First-principles data

Cu in place of one Al atom 2.7 Å below the Al-terminated γ-TiAl(110) surface, indices of the four-atom cell
functional: RPBE on rescaled rev-vdW-DF2 geometries
remark: the same calculation in rev-vdW-DF2 missed its lab check on pure metals
reaction energy ΔE for host + Cu(s) → Cu-substituted host + Al(s): 0.63 eV
segregation energy relative to the equivalent site 5.5 Å below the surface (negative if this site is favored): -0.05 eV

P in place of one Si atom in the top plane of the Si-terminated hexagonal MoSi2(10-11) surface
functional: r2SCAN+rVV10 on rescaled rev-vdW-DF2 geometries
remark: the same calculation in rev-vdW-DF2 missed its lab check on pure metals
P-on-Si defect formation energy E_f (chemical potentials: gas-phase PH₃ − 3/2 H₂ for P, elemental solid for Si): -0.93 eV
segregation energy relative to the equivalent site 4.5 Å below the surface (negative if this site is favored): -1.07 eV

Cu-doped stepped Ru(101̄5) (one substitutional dopant in the top plane)
functional: rev-vdW-DF2
remark: this method missed its lab check on pure metals
reaction energy ΔE for host + Cu(s) → Cu-substituted host + Ru(s): -0.34 eV
segregation energy relative to the equivalent site 3.9 Å below the surface (negative if this site is favored): -1.18 eV

Cu substituting for one Ni atom at a depth of 1.6 Å in Ni/Si-terminated NiSi(010), indexed with b < a < c
functional: r2SCAN+rVV10 on rescaled rev-vdW-DF2 geometries
remark: the same calculation in rev-vdW-DF2 missed its lab check on pure metals
formation energy of substitutional Cu on the Ni site, referenced to solid Cu and ferromagnetic solid Ni: 1.23 eV
segregation energy relative to the equivalent site 5.0 Å below the surface (negative if this site is favored): -0.08 eV

Ir(100) with one Ir atom 1.8 Å below the surface replaced by Si
functional: RPBE on rescaled rev-vdW-DF2 geometries
remark: the same calculation in rev-vdW-DF2 missed its lab check on pure metals; the real surface reconstructs, unlike this one
reaction energy ΔE for host + Si(s) → Si-substituted host + Ir(s): -0.52 eV
segregation energy relative to the equivalent site 3.8 Å below the surface (negative if this site is favored): -0.32 eV

C-substituted θ-CuAl₂(001) (Al-terminated, one Al → C, site depth 4.7 Å), C does not stay on-site when relaxed
functional: rev-vdW-DF2
remark: this method missed its lab check on pure metals
E_sub (C from CH₄(g) − 2 H₂(g), Al to Al(s)): 3.50 eV

Ge in place of one Cu atom 4.1 Å below the Cu(111) surface
functional: r2SCAN+rVV10 on rescaled rev-vdW-DF2 geometries
remark: the same calculation in rev-vdW-DF2 missed its lab check on pure metals
reaction energy ΔE for host + Ge(s) → Ge-substituted host + Cu(s): -0.01 eV

Al in place of one Si atom 1.9 Å below the Co/Si-terminated CoSi2(110) surface
functional: RPBE on rescaled rev-vdW-DF2 geometries
remark: the same calculation in rev-vdW-DF2 missed its lab check on pure metals
reaction energy ΔE for host + Al(s) → Al-substituted host + Si(s): 0.07 eV
segregation energy relative to the equivalent site 3.8 Å below the surface (negative if this site is favored): 0.02 eV